{"compound": "NaInSe2", "space_group": "I-42d", "method": "r²SCAN", "heat of formation [eV/atom]": -1.0}
{"compound": "W2S3", "space_group": "P21/m", "system": "+0.5% biaxial strain in the (001) plane", "method": "r²SCAN", "DOS within ~0.2 eV of EF [states/eV per atom]": 0.305, "strain energy [meV per atom]": 0.528, "mean in-plane normal stress in the tension-positive convention [GPa]": 1.170}